Simulation summary

According to r²SCAN+rVV10, rhombohedral Mg₄ZnSe₅ in R3m has a vibrational free energy at 50 K of 34 meV atom⁻¹, a vibrational free energy at 100 K of 30 meV atom⁻¹, a vibrational free energy at 200 K of 11 meV atom⁻¹, a vibrational free energy at 298 K of -19 meV atom⁻¹, a vibrational free energy at 600 K of -151 meV atom⁻¹ and a vibrational free energy at 1000 K of -385 meV atom⁻¹.
According to DFT-r2SCAN, MgP4O11 in P21/c has a maximum polar-mode LO frequency ω_LO of 1424 1/cm.